Formula; Symmetry; Case; Method; E(ε) − E(0) [meV per atom]; ⟨σ∥⟩ (tension positive) [GPa]
ordered Ge0.5Si0.5O2; Cmmm, orthorhombic; biaxially strained by -1.5% in the (001) plane; WC; 6.150; -7.445